First-principles data

Si (Fd-3m), interstitial F at the 90° Shockley partial, Burgers vector 1/6⟨112⟩, line along ⟨110⟩, glide plane (111), core structure: glide set, with the single-period reconstruction, one defect per 15.4 Å of line by DFT-r2SCAN (remark: this method missed its lab check; the clean core has a lower form, which was corrected for) → defect–dislocation interaction energy, attraction counted as positive, Fermi energy 0.08 eV above the valence band edge 0.83 eV, defect–dislocation interaction energy, attraction counted as positive, Fermi energy 0.59 eV above the valence band edge 1.01 eV
gallium arsenide (F$\bar{4}$3m), Sb substituting for As at the As core of a 90° Shockley partial, Burgers vector 1/6⟨112⟩, line along ⟨110⟩, glide plane (111), core structure: glide set, with the double-period reconstruction, one defect per 16.0 Å of line by HSE06 on r2SCAN geometries (remark: the same calculation in r2SCAN missed its lab check in Si) → E$_{b}$ to the dislocation (q = 0, E$_{b}$ > 0 attractive) 0.35 eV
SiC (P63mc), Sc on Si's site at the threading edge (a-type) dislocation, 4H polytype, Burgers vector 1/3⟨11-20⟩, line along [0001], glide plane (1-100), lowest core structure found, one defect per 10.1 Å of line by DFT-r2SCAN (remark: this method missed its lab check in Si; may not be converged with the cell's size; a better reconstructed core would probably bind less) → defect–dislocation interaction energy, attraction counted as positive, Fermi energy 0.69 eV above the valence band edge 4.09 eV, defect–dislocation interaction energy, attraction counted as positive, Fermi energy 1.38 eV above the valence band edge 4.04 eV
aluminum arsenide (F$\bar{4}$3m), B substituting for Al at the Al core of a 90° Shockley partial, Burgers vector 1/6⟨112⟩, line along ⟨110⟩, glide plane (111), core structure: glide set, with the double-period reconstruction, one defect per 16.1 Å of line by HSE06 on r2SCAN geometries (remark: the same calculation in r2SCAN missed its lab check in Si) → E$_{b}$ to the dislocation (q = 0, E$_{b}$ > 0 attractive) 0.59 eV